| Crystal | Case | Theory | Remark | Result |
|---|---|---|---|---|
| unmodified tungsten (110) | ordered monolayer of the carboxylic acid C11H5F17O2 (R-COOH → RCOO* + ½ H2, R = 1H,1H,2H,2H-perfluorodecyl), 3.54 molecules per nm², 1 per cell | r2SCAN+rVV10 on rev-vdW-DF2 geometries | this kind of calculation missed its lab check; such changes were mostly too negative; a carboxylate has bent over, and binds through its carbon too | change in work function after coating (Δφ) 0.70 eV |
| unmodified copper (111) | ordered monolayer of the phosphonic acid C6H6F9O3P (R-PO(OH)2 → RPO3H* + ½ H2, R = 1H,1H,2H,2H-perfluorohexyl), 3.04 molecules per nm², 1 per cell | r2SCAN+rVV10 on rev-vdW-DF2 geometries | this kind of calculation missed its lab check; such changes were mostly too negative | change in work function after coating (Δφ) 0.34 eV |
| pristine α-Al2O3(0001) | ordered monolayer of the carboxylic acid C11H5F17O2 (R-COOH → RCOO* + H*, R = 1H,1H,2H,2H-perfluorodecyl, H* on a surface anion), 3.41 molecules per nm², 2 per cell | optB88-vdW on rev-vdW-DF2 geometries | this kind of calculation missed its lab check; such changes were mostly too negative; includes a rearrangement of the surface | work function change upon coating (vacuum level shift, no band bending) 0.65 eV |
| bare monoclinic WO3(001) | ordered monolayer of the phosphonic acid C8H19O3P (R-PO(OH)2 → RPO3H* + H*, R = octyl, H* on a surface anion), 1.84 molecules per nm², 1 per cell | BEEF-vdW on rev-vdW-DF2 geometries | this kind of calculation missed its lab check; such changes were mostly too negative; protons moved, so the layer isn't quite the equation's product | work function change upon coating (vacuum level shift, no band bending) -1.26 eV |
| unmodified ruthenium (0001) | ordered monolayer of the phosphonic acid C11H25O3P (R-PO(OH)2 → RPO3H* + ½ H2, R = undecyl), 3.97 molecules per nm², 1 per cell | BEEF-vdW on rev-vdW-DF2 geometries | this kind of calculation missed its lab check; such changes were mostly too negative | change in work function after coating (Δφ) -2.30 eV |
| clean monoclinic HfO2(-111) | ordered monolayer of the phosphonic acid C12H27O3P (R-PO(OH)2 → RPO3H* + H*, R = dodecyl, H* on a surface anion), 4.58 molecules per nm², 2 per cell | BEEF-vdW on rev-vdW-DF2 geometries | this kind of calculation missed its lab check; such changes were mostly too negative; a proton has passed between the heads, so the equation gives their average form | work function change upon coating (vacuum level shift, no band bending) -1.20 eV |
| unmodified gold (111) | ordered monolayer of the phosphonic acid C10H6F17O3P (R-PO(OH)2 → RPO3H* + ½ H2, R = 1H,1H,2H,2H-perfluorodecyl), 2.75 molecules per nm², 1 per cell | rev-vdW-DF2 | this kind of calculation missed its lab check; such changes were mostly too negative; without the herringbone reconstruction | change in work function after coating (Δφ) 0.79 eV |
| bare (101)-oriented anatase TiO2 substrate | ordered monolayer of the phosphonic acid C4H11O3P (R-PO(OH)2 → RPO3H* + H*, R = butyl, H* on a surface anion), 5.17 molecules per nm², 2 per cell | BEEF-vdW on rev-vdW-DF2 geometries | this kind of calculation missed its lab check; such changes were mostly too negative; protons moved, so the layer isn't quite the equation's product | work function change upon coating (vacuum level shift, no band bending) -1.46 eV |
| unmodified molybdenum (110) | ordered monolayer of the sulfonic acid C12H26O3S (R-SO3H → RSO3* + ½ H2, R = dodecyl), 4.77 molecules per nm², 1 per cell | BEEF-vdW on rev-vdW-DF2 geometries | this kind of calculation missed its lab check; such changes were mostly too negative | change in work function after coating (Δφ) -2.90 eV |
| unmodified cobalt (0001) | ordered monolayer of the phosphonic acid C12H27O3P (R-PO(OH)2 → RPO3H* + ½ H2, R = dodecyl), 3.17 molecules per nm², 1 per cell | BEEF-vdW on rev-vdW-DF2 geometries | this kind of calculation missed its lab check; such changes were mostly too negative | change in work function after coating (Δφ) -0.95 eV |
| bare Cu2O(111) | ordered monolayer of the carboxylic acid C13H10O2 (R-COOH → RCOO* + H*, R = biphenyl-4-yl, H* on a surface anion), 3.23 molecules per nm², 1 per cell | r2SCAN+rVV10 on rev-vdW-DF2 geometries | this kind of calculation missed its lab check; such changes were mostly too negative; a non-stoichiometric surface may be more stable; protons moved, so the layer isn't quite the equation's product; includes a rearrangement of the surface | work function change upon coating (vacuum level shift, no band bending) -1.61 eV |